{"formula": "acetylacetone (enol) adsorbed on hydroxylated α-Al2O3(0001), with 15.3 bridging OH per nm²", "case": "coverage 0.73 per nm², intact", "xc": "r²SCAN+rVV10", "shortest H···O hydrogen-bond distance (surface O-H donor) [Å]": 2.01}
{"formula": "amorphous SiO2 bearing 4.1 OH per nm², with adsorbed SOCl2", "case": "adsorbed as the whole molecule, 0.69 per square nanometre", "xc": "r²SCAN+rVV10", "remark": "one small patch, and a learned potential made the glass; the surface is metastable, as it has a lower form", "shortest H···O hydrogen-bond distance (surface O-H donor) [Å]": 1.89, "largest change in S-Cl bond length on adsorption [Å]": -0.022, "largest change in S-O bond length on adsorption [Å]": 0.014}